ScIn2GaN4 in Cm, (010) surface, 8.0 Å film by LDA (remark: doubtful: it includes the strain energy of another functional's geometry) → surface energy γ 2.15 J/m^2
tetragonal Hf2CuGa2 in P4/mbm, (100) surface, 6.3 Å film by LDA (remark: doubtful: it includes the strain energy of another functional's geometry) → surface energy γ 2.30 J/m^2
rhombohedral Al4Hf2NbC6 in R-3m, zirconium atom occupying a hafnium lattice site (Zr_{Hf}), 1 in 8 by SevenNet-l3i5 (machine-learned potential) → substitution energy E_sub 0.29 eV
monoclinic Al6P5Sb in C2 by BEEF-vdW (remark: doubtful: it includes the strain energy of another functional's geometry) → enthalpy of formation -0.53 eV per atom
orthorhombic SnClBr in Pnma, neutral interstitial hydrogen atom (H_{i}), 24-atom cell, from the pure elements by r2SCAN (remark: doubtful: it includes the strain energy of another functional's geometry) → formation energy 2.59 eV
orthorhombic TiV5 in Cmmm, (100) surface, 10.8 Å film by HSE03 → DOS within ~0.2 eV of EF 1.228 states/eV per atom
monoclinic calcium metagermanate in C2/c, (001) surface, 5.4 Å film by LDA (remark: doubtful: it includes the strain energy of another functional's geometry) → surface energy γ 0.92 J/m^2
orthorhombic Cd2HgS2Te in Imm2 by r2SCAN → enthalpy of formation -0.55 eV per atom
PtAg in P4/nmm, (110) surface, 3.9 Å film by r²SCAN+SOC (remark: doubtful) → DOS within ~0.2 eV of EF 0.966 states/eV per atom
monoclinic V2Al3 in C2/m by v2-sregTM → DOS within ~0.4 eV of EF 0.456 states/eV per atom
NpRu2Si2 in I4/mmm, (100) surface, 8.2 Å film by LDA → work function 4.62 eV
BaAu2SnS4 in I222, (010) surface, 7.7 Å film by HSE06 → calculated Eg (direct) 2.947 eV
monoclinic Cd4SeTe3 in Pc by DD-r²SCANH → calculated largest energy gap near the Fermi level 1.633 eV, calculated energy separation between the highest filled and lowest empty states 1.633 eV
scandium aluminate perovskite, ruthenium atom occupying an aluminum lattice site (Ru_{Al}), 1 in 8 by HSE06 → a-axis length 5.243 Å, b 7.264 Å, unit-cell parameter c 4.945 Å, average distance from the dopant site to its 6 nearest neighbors 2.015 Å, volume change per atom 1.812 %
monoclinic Ti4VCrN6 in C2/m by PBEsol (remark: doubtful) → DOS within ~0.4 eV of EF 0.510 states/eV per atom, spin polarization near the Fermi level -0.94 %, maximum local spin moment 1.792 Bohr magnetons
monoclinic Rb2TaF2Br4 in C2/m, (110) surface, 11.9 Å film by HSE03+SOC → calculated electronic band gap 0.00 eV
rhombohedral SrHfZr2N4 in R3m by PBEsol → DOS within ~0.4 eV of EF 0.239 states/eV per atom
cubic SrLaAuGe in F-43m, antimony atom occupying a germanium lattice site (Sb_{Ge}), 1 in 8 by SG4 → DOS within ~0.4 eV of EF 0.504 states/eV per atom
tetragonal Fe8Si in I4/mmm, (110) surface, 10.3 Å film by HSE06 → DOS within ~0.2 eV of EF 0.350 states/eV per atom, spin polarization near the Fermi level -31.37 %, maximum local spin moment 3.163 Bohr magnetons
Si4CGe3 in P3m1 by PBEsol → DOS within ~0.4 eV of EF 0.132 states/eV per atom
Ga2SiGeO6 in P31m by TASK (remark: doubtful) → harmonic mean of the directional hole effective masses 1.040 mₑ
indium antimonide-IV in Cmcm, iridium atom occupying an indium lattice site (Ir_{In}) (site 1 of 2), 1 in 12 by HSE06 → DOS within ~0.4 eV of EF 0.346 states/eV per atom
monoclinic Sc2V3O8 in C2/m by r2SCAN → enthalpy of formation -3.15 eV per atom
monoclinic La4GaSb in C2/c, neutral lanthanum-on-antimony antisite (La_{Sb}), 24-atom cell, from the pure elements by r2SCAN → formation energy 3.47 eV